Calculated properties

crystal, space group, case, theory, remark, result
ZnCuAl, Ama2, on the lattice of AuCuAl, PBEsol, -, "density of states within about 0.2 eV of the Fermi level 0.220 states/eV per atom; Drude plasma energy (mean over directions) 5.046 eV; resistivity times mean free path, ρλ (mean over directions) 17.02 10⁻¹⁶ Ω m²"
SnCGeSi5, Pmm2, +2.25% shear strain between [001] and [010], LDA, -, density of states within about 0.2 eV of the Fermi level 0.076 states/eV per atom
LaCo2B2, I4/mmm, -, PBEsol, -, "density of states within about 0.2 eV of the Fermi level 0.435 states/eV per atom; Drude plasma energy (mean over directions) 3.916 eV; Drude plasma energy (in the basal plane) 3.575 eV; Drude plasma energy (along c) 4.522 eV; resistivity times mean free path, ρλ (mean over directions) 13.78 10⁻¹⁶ Ω m²; resistivity times mean free path, ρλ (in the basal plane) 16.02 10⁻¹⁶ Ω m²"
MgW4AlC2, P-6m2, -, r2SCAN+SOC, -, density of states within about 0.2 eV of the Fermi level 0.496 states/eV per atom
PtZn, P4/nmm, -, PBEsol, -, "density of states within about 0.2 eV of the Fermi level 0.395 states/eV per atom; mean Fermi velocity 6.699 10⁵ m/s; Drude plasma energy (mean over directions) 6.299 eV; Drude plasma energy (in the basal plane) 6.938 eV; Drude plasma energy (along c) 4.769 eV; resistivity times mean free path, ρλ (mean over directions) 9.563 10⁻¹⁶ Ω m²"
Pb2In2STe4, R3m, on the lattice of Pb2Bi2STe4, LDA, -, density of states within about 0.2 eV of the Fermi level 0.321 states/eV per atom
InGaPSb, P3m1, -1% biaxial strain in the (0001) plane, LDA, -, density of states within about 0.2 eV of the Fermi level 0.169 states/eV per atom; mean Fermi velocity 3.441 10⁵ m/s
BaNiCuSi, P-6m2, -, HSE06, -, density of states within about 0.2 eV of the Fermi level 0.433 states/eV per atom
TaCoGe, P6_3mc, -, PBEsol, "doubtful: the average over energy may be far from the value at the Fermi level itself, and can even change the other way", density of states within about 0.2 eV of the Fermi level 0.277 states/eV per atom
Ta4W5, P-3m1, -, LDA, -, density of states within about 0.2 eV of the Fermi level 0.547 states/eV per atom
CoPtAl2, Pmc21, on the lattice of CoCuAl2, r2SCAN, -, density of states within about 0.2 eV of the Fermi level 0.231 states/eV per atom; spin polarisation near the Fermi level 22.62 %; largest spin moment on one atom 1.285 μB
VNbC2, P-6m2, on the lattice of TaNbC2, PBEsol, -, "density of states within about 0.2 eV of the Fermi level 0.658 states/eV per atom; mean Fermi velocity 3.987 10⁵ m/s; Drude plasma energy (mean over directions) 4.919 eV; Drude plasma energy (in the basal plane) 4.269 eV; Drude plasma energy (along c) 6.012 eV; resistivity times mean free path, ρλ (mean over directions) 8.854 10⁻¹⁶ Ω m²"
Ti3STe5, P3m1, on the lattice of Zr3STe5, SCAN+rVV10, -, density of states within about 0.2 eV of the Fermi level 0.445 states/eV per atom
BaCuZn3, I4mm, -, vdW-DF, -, density of states within about 0.2 eV of the Fermi level 0.581 states/eV per atom
Ir4Ga3Ge, P4/mmm, -, LDA, -, density of states within about 0.2 eV of the Fermi level 0.617 states/eV per atom
YLaAl2Si2, P-3m1, on the lattice of CaLaAl2Si2, HSE06, -, density of states within about 0.2 eV of the Fermi level 0.214 states/eV per atom
WIr2Cu, I4/mmm, -, BEEF-vdW, -, density of states within about 0.2 eV of the Fermi level 0.445 states/eV per atom; mean Fermi velocity 5.760 10⁵ m/s
VW4, R-3m, -, PBEsol, -, density of states within about 0.2 eV of the Fermi level 0.422 states/eV per atom; shear modulus (Hill average) 137.0 GPa; Young's modulus (Hill average) 356.6 GPa; elastic constant C11 479.4 GPa; elastic constant C12 205.4 GPa; elastic constant C13 215.6 GPa
TiNbSe4, P2/m, -2% biaxial strain in the (001) plane, vdW-DF3-opt2, -, "density of states within about 0.2 eV of the Fermi level 0.482 states/eV per atom; energy relative to the unstrained cell 8.861 meV/atom; mean in-plane stress, positive in tension -3.331 GPa"
NbVN, P31m, -, r2SCAN, -, density of states within about 0.2 eV of the Fermi level 0.428 states/eV per atom
HfVInC, P-3m1, on the lattice of TiVInC, MS-PBEl, -, density of states within about 0.2 eV of the Fermi level 0.572 states/eV per atom
VMnGa, I4mm, +0.75% uniaxial strain along [001], PBEsol, -, "density of states within about 0.2 eV of the Fermi level 1.047 states/eV per atom; mean Fermi velocity 2.090 10⁵ m/s; energy relative to the unstrained cell 0.410 meV/atom; uniaxial stress, positive in tension 1.440 GPa"
NiAgCu3, Imm2, -, HSE06, -, density of states within about 0.2 eV of the Fermi level 0.275 states/eV per atom
TaWSe2Te2, P3m1, +0.5% biaxial strain in the (0001) plane, HSE06, -, density of states within about 0.2 eV of the Fermi level 0.385 states/eV per atom
Sc3GaC, P63/mmc, on the lattice of Sc3GaO, HSE12s, doubtful, density of states within about 0.2 eV of the Fermi level 0.164 states/eV per atom
CaCu2GaAl, I-4m2, -, PBEsol, -, density of states within about 0.2 eV of the Fermi level 0.468 states/eV per atom; shear modulus (Hill average) 33.65 GPa; Young's modulus (Hill average) 88.52 GPa; elastic constant C11 117.4 GPa; elastic constant C12 50.79 GPa; elastic constant C13 67.06 GPa
Sc2ZrRu3Si3, Amm2, -, LAK, -, density of states within about 0.2 eV of the Fermi level 0.308 states/eV per atom
ordered Sr0.5Ba0.5Br, R-3m, on the lattice of SrCaBr2, LDA, -, density of states within about 0.2 eV of the Fermi level 0.643 states/eV per atom; mean Fermi velocity 4.321 10⁵ m/s
MgMnCo2, P4/mmm, -1.5% biaxial strain in the (001) plane, HSE03, doubtful: it relaxed to a cell whose proportions differ from the given one's by over 8%, "density of states within about 0.2 eV of the Fermi level 0.463 states/eV per atom; spin polarisation near the Fermi level -35.32 %; largest spin moment on one atom 4.084 μB; energy relative to the unstrained cell 2.325 meV/atom; mean in-plane stress, positive in tension -1.659 GPa"
Ni2Al, Cmc2_1, at 5 GPa, HSE06, -, density of states within about 0.2 eV of the Fermi level 0.391 states/eV per atom
A15 Ti3Pt, -, -, PBEsol, -, density of states within about 0.2 eV of the Fermi level 1.228 states/eV per atom
HfTi2Ga, P4/mmm, -, r2SCAN, -, "density of states within about 0.2 eV of the Fermi level 0.908 states/eV per atom; Drude plasma energy (mean over directions) 3.551 eV; Drude plasma energy (in the basal plane) 3.504 eV; Drude plasma energy (along c) 3.643 eV; resistivity times mean free path, ρλ (mean over directions) 12.68 10⁻¹⁶ Ω m²; resistivity times mean free path, ρλ (in the basal plane) 12.99 10⁻¹⁶ Ω m²"